Calculated properties

[optPBE-vdW] Sr2Co2CuO5 [Amm2] (remark: doubtful: it includes the strain energy of another functional's geometry): ΔHf = -1.75 eV/atom
[HSE06 hybrid DFT] tetragonal CaCu6Si2 [P4/mmm, no. 123]: ΔHf = -0.19 eV/atom
[DFT (PBEsol)] monoclinic Si5Ge6C [Pm, no. 6]: ΔHf = 0.18 eV/atom
[HSE06 hybrid DFT] orthorhombic HfZr2N [Cmmm, no. 65] (remark: doubtful: it includes the strain energy of another functional's geometry): ΔHf = -1.02 eV/atom
[MACE-MPA-0 (machine-learned potential)] CoCu5 [P4/mmm]: ΔHf = 0.06 eV/atom
[SevenNet-l3i5 (machine-learned potential)] tetragonal GdPd2P2 [I4/mmm, no. 139]: ΔHf = -0.97 eV/atom
[r2SCAN meta-GGA] cubic Fe2CoSn [F-43m, no. 216]: ΔHf = 0.06 eV/atom
[r2SCAN meta-GGA] cubic Pb2AlNbO6 [Fm-3m, no. 225]: ΔHf = -2.41 eV/atom
[HSE06 hybrid DFT] trigonal Mo2VSe2Te4 [P3m1, no. 156] (remark: doubtful: it includes the strain energy of another functional's geometry): ΔHf = -0.50 eV/atom
[HSE06 hybrid DFT] orthorhombic Mg2BeS2Te [Cmc21, no. 36]: ΔHf = -1.18 eV/atom
[r2SCAN meta-GGA] rhombohedral ordered Hg0.75Zn0.25S0.25Te0.75 [R3m, no. 160]: ΔHf = -0.25 eV/atom
[DFT (PBEsol)] cubic SnC [Fm-3m, no. 225]: ΔHf = 1.19 eV/atom
[DFT (PBEsol)] PtCuAl6 [P-6m2]: ΔHf = -0.23 eV/atom
[PET-OMat-S (machine-learned potential)] D022-MgAl3 [I4/mmm, no. 139]: ΔHf = 0.01 eV/atom
[DFT-LDA] orthorhombic GeO2 [Pbca, no. 61] (remark: doubtful: it includes the strain energy of another functional's geometry): ΔHf = -1.87 eV/atom [expt.: GeO2 (hexagonal, P3121): formation enthalpy -537.6 kJ/mol]
[SevenNet-l3i5+D3(BJ) (machine-learned potential)] C4H4N8 [P21/c] (remark: doubtful: it relaxed to a cell whose proportions differ from the given one's by over 8%): ΔHf = 0.28 eV/atom
[HSE06 hybrid DFT] Y2MnPd4As3 [P-4m2] (remark: doubtful: it includes the strain energy of another functional's geometry): ΔHf = -1.02 eV/atom
[PET-OMat-S (machine-learned potential)] SrPt2As [I-42d]: ΔHf = -0.68 eV/atom
[DFT (PBEsol)] orthorhombic AgCu2PTe4 [Aem2, no. 39] (remark: doubtful: it relaxed to a cell whose proportions differ from the given one's by over 8%): ΔHf = 0.08 eV/atom
[SevenNet-0 (machine-learned potential)] K3NaAu2Sb2 [Pm]: ΔHf = -0.51 eV/atom
[DFT (PBEsol)] rhombohedral Mg2CdGe4O7 [R3m, no. 160]: ΔHf = -1.34 eV/atom
[DFT-LDA] cubic PtCuGaAl [F-43m, no. 216]: ΔHf = -0.47 eV/atom
[WC] monoclinic Al4N3As [Cm, no. 8] (remark: doubtful: it includes the strain energy of another functional's geometry): ΔHf = -0.87 eV/atom
[DFT (PBEsol)] monoclinic Zn2Sb2O7 [C2/m, no. 12]: ΔHf = -1.35 eV/atom
[PET-MAD-S 1.6+D3(BJ) (machine-learned potential)] rhombohedral AuVF6 [R-3, no. 148]: ΔHf = -2.31 eV/atom
[PBEsol+D3] orthorhombic K2CdPb [Cmcm, no. 63] (remark: doubtful: it includes the strain energy of another functional's geometry): ΔHf = -0.15 eV/atom
[SevenNet-0+D3(BJ) (machine-learned potential)] Al2TiO5 [Pnnm]: ΔHf = -3.02 eV/atom [expt.: Al2TiO5 (Cmcm): formation enthalpy -2607 kJ/mol (298 K)]
[r2SCAN meta-GGA] monoclinic Co2NiAg [P21/m, no. 11] (remark: doubtful: it includes the strain energy of another functional's geometry): ΔHf = 0.30 eV/atom
[SOGGA] trigonal ordered W0.75Mo0.25S1.75Te0.25 [P3m1, no. 156] (remark: doubtful: it includes the strain energy of another functional's geometry): ΔHf = -0.80 eV/atom
[DFT (PBEsol)] rhombohedral LiLaTe2 [R-3m, no. 166]: ΔHf = -1.34 eV/atom
[r²SCAN+rVV10] tetragonal ordered SnS0.5Te0.5 [P4/mmm, no. 123]: ΔHf = -0.28 eV/atom
[WC] orthorhombic AgNiCuAl [Pmmm, no. 47] (remark: doubtful: it includes the strain energy of another functional's geometry): ΔHf = -0.17 eV/atom